DFT results

the reaction AlBr3* → AlBr2* + Br* on W(110); optB88-vdW//rev-vdW-DF2 (remark: the same calculation in rev-vdW-DF2 missed its lab check); energy of the transition state relative to the gas-phase reactant -2.69 eV
amorphous In-Zn oxide (In:Zn = 2:1), Zn atom (bonded to 4 O at 1.91 to 2.12 Å), defect-free, quenched sample 1; LAK on r²SCAN geometries (remark: such values missed their lab check; a learned potential made the glass); quadrupole coupling C_Q of ⁶⁷Zn 21.5 MHz
amorphous hydrogenated silicon carbonitride (a-SiCN:H) containing 21 at.% hydrogen (Si46N32C26H28 model), one NH3 molecule, at rest in the lowest-energy site of one cell, centered 0.46 Å from the nearest atom of the pristine glass, shortest contact H–N 1.43 Å; r²SCAN+rVV10 (remark: the glass is a bond-switching model; bonds of the glass change; for the intact gas, which may also react with the glass; counted from a lower form of the glass); harmonic wavenumber of the guest with the glass held still (highest mode) 3410 cm-1; harmonic wavenumber of the guest with the glass held still (2nd highest mode) 3250 cm-1; harmonic wavenumber of the guest with the glass held still (3rd highest mode) 1690 cm-1; harmonic wavenumber of the guest with the glass held still (4th highest mode) 1520 cm-1; harmonic wavenumber of the guest with the glass held still (5th highest mode) 1440 cm-1; harmonic wavenumber of the guest with the glass held still (6th highest mode) 1180 cm-1
amorphous GaZnO_x (Ga/Zn = 1/5), Ga atom (neighbours O at 1.81, 1.84, 1.87 and 1.89 Å; nearest metal Zn at 2.84 Å; 4.74 Å from the defect) at an O vacancy (charge +1; the missing O was bonded to 1 Ga and 2 Zn; nearest metals Zn at 1.5 Å, Zn at 1.8 Å, Ga at 2.9 Å, Zn at 3.0 Å and Zn at 3.5 Å); HSE06 on r²SCAN geometries (remark: a learned potential made the glass; it may ionize in a larger cell; this form is never the stable one in HSE06); net s spin on the atom (in its PAW sphere) 0.004 electrons; net p spin on the atom (in its PAW sphere) 0.003 electrons; net d spin on the atom (in its PAW sphere) 0.000 electrons
[Zr(NO3)(OH)3(H2O)2]⁰(aq), distorted octahedral, singlet, ligand bound by 1 O; ligand, in any protonation state: nitrate; ωB97M-V/SMD//B3LYP-D4 with no outer waters; intrinsic atomic orbital charge on Zr 1.73 e; intrinsic atomic orbital charge on the NO3 ligand -0.72 e; mean intrinsic atomic orbital charge per hydroxide ligand -0.44 e; mean intrinsic atomic orbital charge per water ligand 0.15 e; intrinsic atomic orbital charge on the most positive H 0.441 e
(Al, Ta) co-doped monoclinic Hf0.5Zr0.5O2 (P21/c) with 12.5% Al and 12.5% Ta on the cation sites, relaxed lattice parameters and positions (zero stress), one Hf12Zr12Al4Ta4O64 SQS, no configurational averaging; r²SCAN (remark: not checked against measurements); energy relative to the polar Pca21 phase -55.9 meV per formula unit
AlH3Cl* -> AlH2Cl* + H* on γ-TiAl(110) with Al termination; optB88-vdW//rev-vdW-DF2 (remark: the same calculation in rev-vdW-DF2 missed its lab check; a bond is so stretched that an adsorbate may be little more than its pieces); activation barrier from the adsorbed reactant 0.18 eV
*CF3 → *CF2 + *F over Ru(0001); harmonic transition-state theory on RPBE//rev-vdW-DF2; log10 of the forward rate constant in s⁻¹ (200 °C) 11.3; log10 of the forward rate constant in s⁻¹ (300 °C) 11.6; log10 of the forward rate constant in s⁻¹ (400 °C) 11.8; log10 of the backward rate constant in s⁻¹ (300 °C, per site at unit coverages) 7.7
w-GaN:In with In at 16.7% of cation sites, (0001) thin film under -2% biaxial strain, one quasirandom Ga40In8N48 supercell, monodomain state; GGA-PBEsol (remark: the same calculation in r2SCAN+rVV10 missed its lab check); piezoelectric constant d33,f of a clamped film (along its normal) 1.59 pm/V
bare α-Al2O3(0001) slab, band of the rock of CH3 bonded to Si (the highest in wavenumber of 3 such; 3 modes per cell) at the reacting site after the step SiMe3(NMe2) → SiMe3* + NMe2*, 1.4 nm² supercell; GGA-PBEsol (remark: not checked against measurements; the product may have lower forms; rough, from few k-points); infrared intensity (per cell, summed over both in-plane directions) 460 km/mol
an adlayer of atomic Cl on Rh(111), 1.01 nm² cell; RPBE//rev-vdW-DF2; mean formation energy per adsorbate (1.0 per nm², against Cl2(g)) -1.66 eV; mean formation energy per adsorbate (3.0 per nm², against Cl2(g)) -1.65 eV; mean formation energy per adsorbate (4.0 per nm², against Cl2(g)) -1.65 eV; mean formation energy per adsorbate (6.0 per nm², against Cl2(g)) -1.51 eV; mean formation energy per adsorbate (7.0 per nm², against Cl2(g)) -1.45 eV; mean formation energy per adsorbate (7.9 per nm², against Cl2(g)) -1.33 eV
amorphous HfO2 with 6.7×10¹⁴ OH/cm², reaction FC6H4NH2 → FC6H4NH2* (which only swaps a proton with the surface), 1.19 nm² surface unit cell; rev-vdW-DF2//r²SCAN+rVV10 (remark: r2SCAN+rVV10 missed its lab check on barriers; a lower path may exist; one patch of a glass that a learned potential made; the saddle may be that of another motion; the step only swaps a proton, and leaves the molecule whole); activation barrier (from the adsorbed state) 1.16 eV; transition-state energy (relative to the separated reactants) -0.03 eV
ZrN/Al0.75Sc0.25N/ZrN stack in short circuit ((0001)-oriented wurtzite film, N-terminated (111) electrodes), 8 cation planes thick, ordered alloy with zigzag chains of the rarer cation, rock-salt ZrN strained to fit the film, single domain, at the interface that the polarization points toward; r²SCAN+rVV10 (remark: not checked against measurements; an electrode reconstructed; an interface reacted); areal density of contacts from the film's Al to the electrode's Zr 25.1 per nm²; shortest length of contacts from the film's Al to the electrode's Zr 3.48 Å; mean length of contacts from the film's Al to the electrode's Zr 3.50 Å; areal density of contacts from the film's Sc to the electrode's Zr 8.4 per nm²; shortest length of contacts from the film's Sc to the electrode's Zr 3.59 Å; mean length of contacts from the film's Sc to the electrode's Zr 3.60 Å
F2 on the pristine trigonal α-quartz SiO2 (0001) surface closed by siloxane bridges, intact molecule, surface coverage 0.70 nm^-2; ωB97M-V//r²SCAN+rVV10 (remark: not checked against measurements); adsorption energy (negative if bound) -0.10 eV
*CNH → *CN + *H over Ni(111); rev-vdW-DF2 (remark: this method missed its lab check); activation barrier from the adsorbed reactant 1.05 eV
adsorbed Ti cluster of size n = 2 on Ti(0001), minimum-energy configuration found, non-reacted with the surface; GGA-PBEsol (remark: the same calculation in r2SCAN+rVV10 missed its lab check; includes a change of the slab's own moment; the program warned about an electronic state; the slab's magnetism may be an artefact); binding energy per atom against isolated adatoms (positive if bound) 0.14 eV; energy to detach one atom as an isolated adatom 0.28 eV; energy per atom relative to the bulk metal 0.60 eV; binding energy per atom against free atoms (positive if bound) 5.23 eV
Si(001)–HfO2 interface, O atom (bonded to 2 Hf at 1.98 to 1.99 Å with an angle of 128°; 2.5 Å into the amorphous HfO2 from the interface) in a stack; HSE (remark: one small model of the interface); intrinsic-atomic-orbital (IAO) charge of O (ground state) -0.78 e
gas-phase electron-impact dissociative ionization IrOI2 + e⁻ → O⁺ + IrI2 + 2e⁻; r²SCAN-D4//ωB97X-D3(BJ) (remark: not checked against measurements); thermochemical threshold energy at 0 K 18.45 eV
beta-nickel hydride; optB88-vdW//rev-vdW-DF2 (remark: not checked against measurements); formation energy 0.0 eV/atom [observed: formation enthalpy = -4.4 kJ/mol]
YF3(010), reaction Y(hfac)* + 2 F* → Y vacancy + YF2(hfac)(g) at a top Y atom (originally bonded to 8 F), 1.66 nm² cell; ωB97M-V//r²SCAN+rVV10 (remark: not checked against measurements); desorption energy of the etch product 6.17 eV
pristine Cu(111), Ru atom (bonded to 4 O, and to Cu of the surface) of intact adsorbed RuO4, 1.14 nm⁻² coverage; PBEsol ΔSCF on r²SCAN+rVV10 geometries (remark: its lab check passed, but had no case like this; its calibration, in a metal, may not carry over; less sure for a transition metal in a compound); core-level Ru 3d5/2 binding energy (from the Fermi level, calibrated to one measured line) 281.39 eV
cubic iridium (space group Fm-3m), free-standing 3.11 nm thick (111) film, thickness: 14 atomic layers, adsorbate: H (ordered, top side only), coverage: 7.8 atoms/nm²; RPBE on rescaled r²SCAN geometries; density of states at the Fermi level (per atom of the conductor) 1.08 states/(eV atom)
clean (100) surface of TiN, inhibitor layer of isopropanol (bound by iPrOH → C3H7O* + ½ H2), 1.78 nm² surface unit cell; optB88-vdW//r²SCAN+rVV10 (remark: r2SCAN+rVV10 missed its lab check on layers' densities and losses; its electronic state is in doubt); saturation coverage (until sites run out or further molecules gain over 1.0 eV less than the first) 5.0 molecules per nm²
amorphous GaZnO_x (Ga/Zn = 2/1), O atom (bonded to 2 Ga and 1 Zn; 3.47 Å from the defect) at an O vacancy holding one H (charge +1; as H on metal; the missing O was bonded to 2 Ga and 1 Zn; nearest metals Ga at 1.8 Å, Zn at 2.2 Å, Ga at 2.8 Å, Ga at 3.1 Å and Ga at 3.3 Å); LAK on r²SCAN geometries (remark: such values missed their lab check; a learned potential made the glass; the sign means little, as η is near 1); quadrupole coupling C_Q of ¹⁷O 4.30 MHz
C2H5-covered Al-terminated θ-CuAl2(001), 1.46 nm² surface supercell; optB88-vdW//rev-vdW-DF2 (remark: not checked against measurements); mean formation energy per adsorbate (0.7 per nm², against CH4(g) and H2(g)) 0.77 eV; mean formation energy per adsorbate (1.4 per nm², against CH4(g) and H2(g)) 0.74 eV; mean formation energy per adsorbate (2.7 per nm², against CH4(g) and H2(g)) 0.72 eV
CaPdIn2 (space group Cmcm), r2SCAN structure, axes a < c < b; r²SCAN; ballistic conductance per area (across the (001) plane) 0.553 ×10¹⁵ S/m²; ballistic conductance per area (across the (100) plane) 0.474 ×10¹⁵ S/m²; ballistic conductance per area (across the (010) plane) 0.378 ×10¹⁵ S/m²; ballistic conductance per area (across the (110) plane) 0.466 ×10¹⁵ S/m²; ballistic conductance per area (across the (101) plane) 0.493 ×10¹⁵ S/m²; ballistic conductance per area (across the (011) plane) 0.512 ×10¹⁵ S/m²
gas-phase ion-pair formation e⁻ + Mo(PMe3)2 → Mo(PMe3)⁻ + PMe3⁺ + e⁻; r²SCAN-D4//ωB97X-D3(BJ) (remark: not checked against measurements); thermochemical threshold energy at 0 K 8.18 eV
first transition state in the aqueous cleavage of the Zn-O bond of Zn(OH)(H2O)2-OSn(OH)3 (a cluster model of an oxide of In, Ga, Zn or Sn, such as IGZO or ITO) by F⁻, 3 further explicit waters, etchant at 1 mol/L, a path on which the metal first binds the new group; at this point: Zn-F forms; ωB97M-V/SMD//B3LYP-D4; Zn-O Wiberg bond order (bond to the leaving group) 0.15; intrinsic atomic orbital charge on the central Zn 1.55 e; intrinsic atomic orbital charge on the leaving O -0.99 e; Zn-F Wiberg bond order (forming bond) 0.03
fragmentation pathway [PHCl2]⁺ → PCl2 + [H]⁺ (gas phase); ωB97M-V//ωB97X-D3(BJ) (remark: not checked against measurements); dissociation energy at 0 K 6.87 eV
bare Pt(111), reaction Hf(NMe2)4 → C8H23HfN4* + H* (by C-H scission; Hf(NMe2)4 = tetrakis(dimethylamido)hafnium) at a full inhibitor layer of trimethoxy(propyl)silane (bound by Si(nPr)(OMe)3 → SiC6H15O3* + ½ H2; 1.8 per nm²), 1.67 nm² cell; r²SCAN+rVV10 (remark: not checked against measurements); transition-state energy (relative to the separated reactants) -0.26 eV; activation barrier (from the adsorbed state) 0.70 eV; shift of the transition-state energy by the inhibitor (inhibited less uninhibited surface, each at its best site) 3.26 eV; reaction energy (from the separated reactants to the adsorbed products) -1.25 eV
amorphous InGaZnO4, Zn atom (neighbours O at 1.95, 2.00, 2.11, 2.16 and 2.17 Å; nearest metal In at 3.16 Å; 4.5 Å from the defect) at interstitial H (charge 0; as H on metal; nearest metals Zn at 1.8 Å, Zn at 2.4 Å, Ga at 2.4 Å, In at 2.5 Å and In at 2.9 Å); HSE06 on r²SCAN geometries (remark: a learned potential made the glass; the isotropic part lacks core polarization; this form is never the stable one in HSE06); isotropic ⁶⁷Zn hyperfine coupling -2.3 MHz; principal ⁶⁷Zn hyperfine value (smallest in size) -0.7 MHz; principal ⁶⁷Zn hyperfine value (middle in size) -2.9 MHz; principal ⁶⁷Zn hyperfine value (largest in size) -3.4 MHz
monoclinic ordered In0.125Al0.875N (space group Cm), Ti_i, atomically ordered alloy; DD-RSH-CAM; distance from the Ti atom to its nearest neighbour, N (charge +4) 1.83 Å; distance from the Ti atom to its nearest neighbour, N (charge +3) 1.88 Å; distance from the Ti atom to its nearest neighbour, N (charge +2) 2.06 Å; distance from the Ti atom to its nearest neighbour, N (charge +1) 2.20 Å